Simulation summary

We ran r²SCAN on NbWMo6 in P4/mmm, tetragonal (remark: doubtful: two programs disagree under PBEsol) and found that its optical constant k at λ = 589 nm is 3.610 and its optical constant k at λ = 193 nm is 3.286.

We ran r²SCAN on TaV2Ge2 in P4/mbm, tetragonal (uniaxially strained by +2% along [100]) (remark: doubtful: two programs disagree under PBEsol) and found that its optical constant k at λ = 589 nm is 3.121.

When Na2TaVS4 in P-62m, hexagonal is calculated with GGA-PBEsol (remark: doubtful: two programs disagree under PBEsol), the optical constant k at λ = 589 nm is 1.990.

We ran r²SCAN on AuInS2 in Pna21, orthorhombic (remark: doubtful: two programs disagree under PBEsol) and found that its optical constant k at λ = 589 nm is 0.002.

We ran GGA-PBEsol on MgNbCo4Ga2 in P4/mmm, tetragonal (remark: doubtful: two programs disagree under PBEsol) and found that its optical constant k at λ = 589 nm is 2.962.

When Ru6CoCu in Pm-3, cubic is calculated with GGA-PBEsol (remark: doubtful: two programs disagree under PBEsol), the optical constant k at λ = 589 nm is 4.640.

We ran HSEsol on ordered Si0.5Ge0.375Sn0.125 in Cmm2, orthorhombic (remark: doubtful) and found that its optical constant k at λ = 589 nm is 0.380.

We ran GGA-PBEsol on Ba2BiSbO6 in Cm, monoclinic (remark: doubtful) and found that its optical constant k at λ = 589 nm is 0.614.

When KBaHgSb in P42/mmc, tetragonal is calculated with N12-SX (remark: doubtful), the optical constant k at λ = 589 nm is 2.427.

When AgSnTlS3 in Cmcm, orthorhombic (+1.6% (001) biaxial strain, out-of-plane dimension fixed) is calculated with HSE (remark: doubtful), the optical constant k at λ = 589 nm is 0.465.

When V2Sn in Cmcm (on the lattice of V2Al) is calculated with GGA-PBEsol (remark: doubtful: two programs disagree under PBEsol), the optical constant k at λ = 589 nm is 3.360.

We ran r²SCAN on Au2CdGeS4 in Pmn21, orthorhombic (remark: doubtful) and found that its optical constant k at λ = 589 nm is 0.247.

We ran SCAN on InB3N3P in Amm2 and found that its optical constant k at λ = 589 nm is 1.531, its refractive index at 193 nm is 1.206 and its optical constant k at λ = 193 nm is 1.210.

We ran rVV10 on TiIr in Pmma, orthorhombic (remark: doubtful) and found that its optical constant k at λ = 589 nm is 3.510.

We ran r²SCAN on Hf2NbB4 in Immm, orthorhombic (remark: doubtful: two programs disagree under PBEsol) and found that its optical constant k at λ = 589 nm is 3.110.

We ran r²SCAN on Ru2PO5 in I41/amd (on the lattice of Fe2PO5) and found that its optical constant k at λ = 589 nm is 0.599, its refractive index at 193 nm is 2.363 and its optical constant k at λ = 193 nm is 0.730.